DFT results

NbSn in I4/mmm, +1.6% uniaxial strain along [001] by PBEsol => volume 22 Å³/atom
beta′-AlNi2Ti, -0.8% biaxial strain in the (001) plane by MEAM (force field) => volume 12 Å³/atom